one Si atom on free-standing graphene with a trivacancy by RPBE-D3(0) on r2SCAN+rVV10 geometries (remark: r2SCAN+rVV10 missed the one such barrier measured; bonds of the sheet break open; the top is no saddle, but the path's highest minimum; only between two bound sites, not for getting free; leaving the opening costs more; partly strain, at r2SCAN+rVV10's lattice constant) => ΔE‡ for passage through the sheet (from the landing site) 0.00 eV